Simulation summary

La$_{2}$Pt$_{4}$AgSb$_{3}$ (P$\bar{4}$m2) was studied in r2SCAN meta-GGA, where its colour parameter L* equals 74, its color coordinate a* equals 0.00, its b* coordinate in CIELAB colour space equals 0.00 and its C* value in CIELAB color space equals 0.00.
ordered RuGe$_{0.2}$Si$_{0.8}$ (P4/mmm) was studied in r2SCAN meta-GGA, where its colour parameter L* equals 70, its color coordinate a* equals 1, its b* coordinate in CIELAB colour space equals -3 and its C* value in CIELAB color space equals 4.
Within r2SCAN meta-GGA, Sr$_{5}$Sn$_{4}$ (C2/m) is found to have a colour parameter L* of 74, a color coordinate a* of 0.00, a b* coordinate in CIELAB colour space of -1 and a C* value in CIELAB color space of 1.
Within r2SCAN meta-GGA, SrPdSn4 (Cmcm) is found to have a colour parameter L* of 86, a color coordinate a* of 2, a b* coordinate in CIELAB colour space of 2 and a C* value in CIELAB color space of 3.